First-principles data

crystal	space group	case	functional	remark	result
chalcopyrite CdSiAs2	I-42d	Si-site Ir (Ir_Si), 1 of 8 replaced	DFT-PBEsol	-	length of lattice vector a 5.896 Å; unit cell dimension c 10.96 Å; mean dopant-site bond length (CN = 4) 2.353 Å; per-atom volume change ΔV/V0 0.295 %
2H-NbSe2	-	Nb-site Zr (Zr_Nb), 1 of 8 replaced	GFN1-xTB (tight binding)	doubtful: it relaxed to a cell whose proportions differ from the given one's by over 8%	electronic density of states near the Fermi level (within about 0.4 eV) 1.030 states/eV per atom
Al2B3N5	Imm2	Ge substituting for B (site 2 of 2), 1 in 15	mBEEF	doubtful: it includes the strain energy of another functional's geometry	substitution energy 4.70 eV
Cd2 Po1 S1	I-42d	-	PET-MAD-S 1.6 (machine-learned potential)	-	lowest zone-center optical phonon frequency (negative if imaginary) 32.37 cm⁻¹